crystal & functional & remark & r$_{max}$(F–Si), adsorbate-internal bonds [angstrom] & adsorbate Si–H bond length [angstrom] \\
\hline
SiHF3 adsorbed on Rh(211) & rev-vdW-DF2 & some starts fell apart, so it may be short-lived & 1.59 & 1.47 \\